DFT results

With HSE06-D3(BJ)//r²SCAN+rVV10, we obtain for the etch step (*O)2Si(OH)2 + HBr(g) → (*O)2SiBr(OH) + H2O(g) (HBr replacing OH) on hydroxylated α-quartz SiO<sub>2</sub>(0001) with 9.7 geminal silanols per nm² (1.44 nm² surface cell) (remark: not checked against measurements) a reactant adsorption energy before reaction (negative means binding) of -0.27 eV, a reaction energy from the separated reactants to the separated products of 0.45 eV, a reaction energy from the separated reactants to the adsorbed products, before desorption of 0.25 eV and a desorption energy (E<sub>des</sub>) of the gas-phase product of 0.20 eV.